Calculated properties

With PBE0-D3(BJ)//ωB97X-D3(BJ), we obtain for the gas-phase dissociative electron attachment e⁻ + TiF4(py) → TiF3(py)⁻ + F (py: pyridine) (remark: not checked against measurements; a ground state's spin is unsure) a thermochemical threshold at 0 K of 4.11 eV.
Calculations on the gas-phase ion-pair formation e⁻ + InCl3(NCMe) → InCl3⁻ + MeCN⁺ + e⁻ (NCMe: acetonitrile) with ωB97M-V//ωB97X-D3(BJ) (remark: not checked against measurements) yield a thermochemical threshold at 0 K of 10.38 eV.
Calculations on the gas-phase ion-pair formation e⁻ + SiCl3(NEt2) → SiCl3⁻ + NEt2⁺ (rearranged) + e⁻ with PBE0-D3(BJ)//ωB97X-D3(BJ) (remark: not checked against measurements) yield a thermochemical threshold at 0 K of 6.31 eV.
Calculations on the gas-phase dissociative electron attachment e⁻ + SnH2Me2 → SnHMe2⁻ + H with PBE0-D3(BJ)//ωB97X-D3(BJ) (remark: not checked against measurements) yield a thermochemical threshold at 0 K of 1.59 eV.
Calculations on the gas-phase dissociative electron attachment e⁻ + CF3CH=CHF → CF3⁻ + CHF=CH (parent molecule: (E)-1,3,3,3-tetrafluoropropene) with ωB97M-V//ωB97X-D3(BJ) (remark: not checked against measurements) yield a thermochemical threshold at 0 K of 3.01 eV.
With CCSD(T)//ωB97X-D3(BJ), we obtain for the gas-phase dissociative electron attachment e⁻ + TiCl3(OMe) → TiCl3 + OCH3⁻ (remark: not checked against measurements; some of this molecule's thresholds have a large triples correction) a thermochemical threshold at 0 K of 2.77 eV.
Calculations on the electron-attachment-induced fragmentation of vapor-phase CF3CO into CF3C⁻ and neutral O (parent molecule: trifluoroacetyl radical) with B2GP-PLYP-D3(BJ)//ωB97X-D3(BJ) (remark: not checked against measurements) yield a thermochemical threshold at 0 K of 5.51 eV.
With ωB97M-V//ωB97X-D3(BJ), we obtain for dissociative ionization of gaseous C2H into C2 + H⁺ + 2 e⁻ by electron impact (parent molecule: ethynyl radical) (remark: not checked against measurements) a thermochemical threshold at 0 K of 18.40 eV.
Calculations on the gas-phase dissociative ionization e⁻ + GaMe(OMe)2 → Ga(OMe)2⁺ + CH3 + 2 e⁻ with PBE0-D3(BJ)//ωB97X-D3(BJ) (remark: not checked against measurements) yield a thermochemical threshold at 0 K of 10.57 eV.
Calculations on the gas-phase electron-impact dissociative ionization e + RuI(CO)4 → RuI(CO)3⁺ + CO + 2e with r2SCAN-D4//ωB97X-D3(BJ) (remark: not checked against measurements) yield a thermochemical threshold at 0 K of 9.14 eV.
Calculations on the gas-phase ion-pair formation e⁻ + WF5(NEt2) → WF4(NEt2)⁺ + F⁻ + e⁻ with B2GP-PLYP-D3(BJ)//ωB97X-D3(BJ) (remark: not checked against measurements) yield a thermochemical threshold at 0 K of 8.63 eV.
Calculations on the gas-phase dissociative ionization e⁻ + PtCp(OH) → PtCp + OH⁺ + 2 e⁻ with ωB97M-V//ωB97X-D3(BJ) (remark: not checked against measurements) yield a thermochemical threshold at 0 K of 16.80 eV.
Calculations on the gas-phase dissociative ionization e⁻ + P(OMe)3 → P(OMe)2⁺ + OCH3 + 2 e⁻ with r2SCAN-D4//ωB97X-D3(BJ) (remark: not checked against measurements) yield a thermochemical threshold at 0 K of 10.21 eV.
Calculations on the gas-phase dissociative electron attachment e⁻ + FCO → CF + O⁻ with B2GP-PLYP-D3(BJ)//ωB97X-D3(BJ) (remark: not checked against measurements) yield a thermochemical threshold at 0 K of 5.48 eV.
Calculations on the gas-phase ion-pair formation e⁻ + YCl2(OiPr) → YCl2⁻ + OiPr⁺ (rearranged) + e⁻ with r2SCAN-D4//ωB97X-D3(BJ) (remark: not checked against measurements) yield a thermochemical threshold at 0 K of 9.44 eV.
Calculations on the gas-phase ion-pair formation e⁻ + SeH(SiMe3) → SeH⁻ + SiMe3⁺ + e⁻ with ωB97M-V//ωB97X-D3(BJ) (remark: not checked against measurements) yield a thermochemical threshold at 0 K of 7.53 eV.
With CCSD(T)//ωB97X-D3(BJ), we obtain for dissociative electron capture by gaseous CHF2CHF to form the CHF2⁻ anion and neutral CHF (parent molecule: 1,2,2-trifluoroethyl radical) (remark: not checked against measurements) a thermochemical threshold at 0 K of 2.98 eV.
Calculations on the gas-phase dissociative ionization e⁻ + tBuNH2 → tBu⁺ + NH2 + 2 e⁻ (parent molecule: tert-butylamine) with B2GP-PLYP-D3(BJ)//ωB97X-D3(BJ) (remark: this method's mean absolute error is over its lab check's limit) yield a thermochemical threshold at 0 K of 10.20 eV.
With PBE0-D3(BJ)//ωB97X-D3(BJ), we obtain for the gas-phase ion-pair formation e⁻ + LuMe2 → LuMe⁺ + CH3⁻ + e⁻ (remark: not checked against measurements) a thermochemical threshold at 0 K of 8.64 eV.
Calculations on dissociative ionization of gaseous SiF2 into SiF + F⁺ + 2 e⁻ by electron impact with B2GP-PLYP-D3(BJ)//ωB97X-D3(BJ) (remark: not checked against measurements) yield a thermochemical threshold at 0 K of 23.91 eV.
Calculations on the gas-phase dissociative electron attachment e⁻ + Zr(NMe2)2(OH)2 → Zr(NMe2)2(OH) + OH⁻ with r2SCAN-D4//ωB97X-D3(BJ) (remark: not checked against measurements) yield a thermochemical threshold at 0 K of 3.63 eV.
Calculations on the gas-phase dissociative ionization e⁻ + ZrCl2(NEt2) → ZrCl(NEt2) + Cl⁺ + 2 e⁻ with r2SCAN-D4//ωB97X-D3(BJ) (remark: not checked against measurements; a ground state's spin is unsure) yield a thermochemical threshold at 0 K of 18.41 eV.
With r2SCAN-D4//ωB97X-D3(BJ), we obtain for gas-phase negative ion formation via e⁻ + CHFBrI → CHFBr + I⁻ (remark: not checked against measurements) a thermochemical threshold at 0 K of -1.04 eV.
With r2SCAN-D4//ωB97X-D3(BJ), we obtain for the gas-phase dissociative ionization e⁻ + InMe(SH) → In(SH)⁺ + CH3 + 2 e⁻ (remark: not checked against measurements) a thermochemical threshold at 0 K of 9.27 eV.
Calculations on the gas-phase dissociative electron attachment e⁻ + ZrCl2(OMe)2 → ZrCl2(OMe) + OCH3⁻ with r2SCAN-D4//ωB97X-D3(BJ) (remark: not checked against measurements) yield a thermochemical threshold at 0 K of 3.35 eV.
Calculations on the gas-phase dissociative electron attachment e⁻ + Ta(tBu)Cl4 → Ta(tBu)Cl3⁻ (rearranged) + Cl with ωB97M-V//ωB97X-D3(BJ) (remark: not checked against measurements) yield a thermochemical threshold at 0 K of 2.14 eV.
Calculations on the gas-phase dissociative ionization e⁻ + LaCl2(NHMe) → LaCl2⁺ + NHMe + 2 e⁻ with PBE0-D3(BJ)//ωB97X-D3(BJ) (remark: not checked against measurements) yield a thermochemical threshold at 0 K of 9.73 eV.
Calculations on the gas-phase dissociative electron attachment e⁻ + MoCpBr → MoBr + Cp⁻ with CCSD(T)//ωB97X-D3(BJ) (remark: not checked against measurements) yield a thermochemical threshold at 0 K of 2.18 eV.
Calculations on the gas-phase electron-impact dissociative ionization e + TaO(NH2) → TaO⁺ + NH2 + 2e with r2SCAN-D4//ωB97X-D3(BJ) (remark: not checked against measurements) yield a thermochemical threshold at 0 K of 11.89 eV.
Calculations on the gas-phase dissociative ionization e⁻ + Me2SO → CH3S(O)CH2 + H⁺ + 2 e⁻ (parent molecule: dimethyl sulfoxide) with B2GP-PLYP-D3(BJ)//ωB97X-D3(BJ) (remark: not checked against measurements) yield a thermochemical threshold at 0 K of 17.82 eV.
Calculations on the gas-phase dissociative ionization e⁻ + SiCl2(NMe3) → SiCl2⁺ + NMe3 + 2 e⁻ with r2SCAN-D4//ωB97X-D3(BJ) (remark: not checked against measurements) yield a thermochemical threshold at 0 K of 10.51 eV.
Calculations on the gas-phase ion-pair formation e⁻ + FeCpH(CO)2 → FeH(CO)2⁺ + Cp⁻ + e⁻ with r2SCAN-D4//ωB97X-D3(BJ) (remark: not checked against measurements; a ground state's spin is unsure; a structure keeps a stray imaginary mode) yield a thermochemical threshold at 0 K of 10.47 eV.